Simulation summary

Crystal; Symmetry; Method; Remark; Result
NbMoB2; Amm2, No. 38; SevenNet-0 (machine-learned potential); -; lowest optical phonon at the zone centre (negative if imaginary) 151.8 cm⁻¹
K2PbSnGeS4; Cm, No. 8; DFT (PBEsol); -; volume 26.1 Å³/atom
Sr2NF; Fd-3m, No. 227; r2SCANh; -; theoretical band gap 2.37 eV
CoNiSi2; Pmn21, No. 31; PET-OMAD-S (machine-learned potential); -; volume 11.6 Å³/atom
Pb2AlBiO6; Fm-3m, No. 225; DFT (PBEsol); -; electron effective mass 0.22 m_e
Ni2SSe; P42/mcm; PBEsol+DMFT; -; "largest lasting moment of a d shell in the paramagnet 0.218 μB; largest instantaneous moment of a d shell 1.012 μB; mass enhancement of the quasiparticles 1.686"
TiFeNi2; I4/mmm, No. 139; DFT (r2SCAN); doubtful; bulk modulus 183 GPa
ZrW2MoSi4; C2/m; MVS; -; theoretical band gap 0.00 eV